Simulation summary

Q: What does DFT-HSE06 give for a vacancy of Si next to interstitial F in diamond cubic Si in Fd-3m (charge -1, spin 1, about C3v symmetry, nucleus: Si with 4 Si at 2.35 to 2.36 Å, 3.89 Å from the atom with the most spin, mean of 3 alike) (remark: the isotropic part lacks core polarization)?
A: The isotropic ²⁹Si hyperfine coupling a is -12.4 MHz and the axial ²⁹Si hyperfine coupling b (A∥ = a + 2b) is -1.57 MHz.